{"formula": "NbMnPt4Al2", "sg": "#123", "xc": "HSE06", "remark": "not the ground state", "calculated band-gap energy [eV]": 0.00}
{"formula": "Ag", "sg": "Im-3m", "case": "at 10 GPa", "xc": "HSE06", "calculated band-gap energy [eV]": 0.00, "experiment": "Ag (phase not stated) at ambient pressure: band gap 0 eV (a metal, no gap)"}
{"formula": "Ag2Cu2AlInGa2Se4Te4", "sg": "#5", "xc": "PBEsol", "calculated band-gap energy [eV]": 0.17}
{"formula": "WTa2S2Se4", "sg": "#8", "xc": "rev-vdW-DF2", "calculated band-gap energy [eV]": 0.00}
{"formula": "K7Ag5Sb4O16", "sg": "#3", "xc": "OFR2", "calculated band-gap energy [eV]": 1.14}
{"formula": "ZnSc3AsTe4", "sg": "#1", "xc": "PBEsol", "calculated band-gap energy [eV]": 1.44}
{"formula": "BiTe", "sg": "Fm-3m", "case": "-1.5% biaxial strain in the (001) plane", "xc": "HSE06", "calculated band-gap energy [eV]": 0.00}
{"formula": "Ti2ZrRuN4", "sg": "#187", "xc": "WC", "calculated band-gap energy [eV]": 0.00}
{"formula": "IrCo2RuSi4", "sg": "#47", "case": "at 15 GPa", "xc": "PBEsol", "calculated band-gap energy [eV]": 0.00}
{"formula": "C20H14N2O8", "sg": "#2", "case": "at 4 GPa", "xc": "DD-RSH-CAM", "calculated band-gap energy [eV]": 3.75}
{"formula": "Mg3HgSe2Te2", "sg": "#38", "xc": "sX-LDA", "calculated band-gap energy [eV]": 1.38}
{"formula": "LiKPb2Cl6", "sg": "#146", "xc": "HSE06", "calculated band-gap energy [eV]": 4.34}
{"formula": "arsenic pentachloride", "sg": "#194", "case": "on the lattice of SbCl5", "xc": "PBE0", "calculated band-gap energy [eV]": 3.64}
{"formula": "GaB2As3", "sg": "#186", "xc": "LDA", "calculated band-gap energy [eV]": 0.00}
{"formula": "La4PTe3", "sg": "#65", "xc": "HSE06", "calculated band-gap energy [eV]": 0.00}
{"formula": "alpha-Bi2O3", "sg": "P21/c", "case": "+2% uniaxial strain along [100], other dimensions held", "xc": "GW (G0W0 from HSE06)", "calculated band-gap energy [eV]": 3.44, "experiment": "unstrained Bi2O3 (P21/c): band gap 2.8 eV (approximate)"}
{"formula": "NaNbS2", "sg": "P-6m2", "case": "-1% biaxial strain in the (0001) plane", "xc": "HSE06", "calculated band-gap energy [eV]": 1.02}
{"formula": "BaZnCu2P2", "sg": "P-3m1", "xc": "WC", "calculated band-gap energy [eV]": 0.00}
{"formula": "C17H10N5O8Se4", "sg": "#2", "xc": "LDA", "calculated band-gap energy [eV]": 0.81}
{"formula": "BaSrGa2H10", "sg": "#44", "xc": "r2SCAN", "calculated band-gap energy [eV]": 3.44}
{"formula": "MnHgCl2", "sg": "#12", "xc": "PBEsol+DMFT", "calculated band-gap energy [eV]": 1.88}
{"formula": "Rb2KHg3Bi2", "sg": "R-3m", "xc": "WC", "calculated band-gap energy [eV]": 0.00}
{"formula": "CoAl6Ge2", "sg": "P-62c", "xc": "PBEsol+DMFT", "calculated band-gap energy [eV]": 0.00}
{"formula": "alpha-SnSe", "sg": "Pnma", "xc": "MS2", "calculated band-gap energy [eV]": 0.70, "experiment": "band gap 0.9 eV (orthorhombic)"}